Computed values

formula  case  functional  ground-state Bader charge of As [e]  Δq_Bader(As) relative to the pristine bulk [e]
gallium arsenide (GaAs)  point defect Ga_As, charge -2, atom: As with 4 Ga at 2.43 to 2.49 Å, 4.0 Å from the defect  r2SCAN meta-GGA  -0.67  0.00